Crystal; Space group; Theory; Theoretical band gap E_g [eV]
SnMg2SiAs4; I-4; G0W0 with spin-orbit coupling; 2.0